## ScInAl2N4 (space group R3m)
revTPSS results
computed energy band gap: 1.6 eV

## VMnAl₂ (space group F4̄3m), -1% uniaxial strain parallel to [110]
optB86b-vdW results
computed energy band gap: 0.3 eV

## TaTiB₄ (space group Pmma), 2:2 superlattice
r2SCAN results
computed energy band gap: 0.0 eV

## ScSi₂NbO₈ (space group I4̄)
vdW-DF-C09 results
computed energy band gap: 2.8 eV

## HfAuAl (space group F4̄3m)
MS2 results
computed energy band gap: 0.6 eV

## KInMo₂O₈ (space group P3̄m1)
HSE06 results
computed energy band gap: 5.7 eV

## RuRh7 (space group Fm-3m)
HSE06 results
computed energy band gap: 0.0 eV

## Au₂InAlTe₄ (space group I4̄), keeping the Ag₂InAlTe₄ lattice
r2SCAN results
remark: doubtful: the gap is so narrow that the bands may be crossed or inverted
computed energy band gap: 0.1 eV

## InPS3Se (space group P1), -1.5% uniaxial strain along [001]
GW (G0W0@HSE06) results
computed energy band gap: 3.7 eV

## LaBiO₂Se (space group P2₁/m), +1.5% uniaxial strain parallel to [001]
HSE06 results
computed energy band gap: 3.1 eV

## MoPt2-type VPt₂, biaxial ε_∥ = -1.5%, (010) plane
PBEsol results
computed energy band gap: 0.0 eV

## cubic cadmium fluoride, -2.25% uniaxial strain parallel to [111]
rev-vdW-DF2 results
computed energy band gap: 2.9 eV
observed: unstrained CdF2 (Fm-3m): band gap 8.0 eV (approximate value)